Computed values

amorphous InGaZnO<sub>4</sub> (a-InGaZnO<sub>4</sub>), O atom (bonded to 2 In, 1 Ga and 1 Zn; to 1 In, 1 Ga and 1 Zn without the defect; 3.98 Å from the defect) at interstitial H (charge -1; as a hydroxyl; nearest metals In at 2.6 Å, Zn at 2.6 Å, Ga at 2.7 Å, In at 2.7 Å and In at 2.7 Å) by r2SCAN (remark: not checked against measurements; a learned potential made the glass; metals trap two of the electrons, and in HSE06 such forms are almost never as stable as charge +1; without the cell's charged background, about 0.2 eV higher per unit of positive charge; with the core hole its sign may differ) => initial-state O 1s core-level shift (CLS) from the mean O binding energy in the defect-free film -0.31 eV, initial-state ΔBE(O 1s) vs. the same atom without the defect 0.43 eV